First-principles data

FeO (space group Immm), start: HSE06 by spin-polarised G₀W₀@HSE06 → onset of empty d states above E_C in HSE06-based G0W0 1.14 eV